Calculated properties

At the r2SCAN level, Na3AsF6 (C2/m, #12) shows an ion-clamped dielectric constant of 1.99, a min. optical phonon freq. (Γ point) of 34 cm^-1 and a maximum zone-center phonon frequency with LO-TO splitting of 700 cm^-1. According to PBEsol+U, FePO4 (C222) has an ion-clamped dielectric constant of 2.34, a min. optical phonon freq. (Γ point) of -7 cm^-1 and a maximum zone-center phonon frequency with LO-TO splitting of 1162 cm^-1.